Computed values

At the rev-vdW-DF2 level, SrSbSe$_2$F (space group No. 129) shows an average volume per atom of 24.2 A^3/atom.
According to r²SCAN, GdRuSi$_2$ (space group No. 11) has an average volume per atom of 17.8 A^3/atom.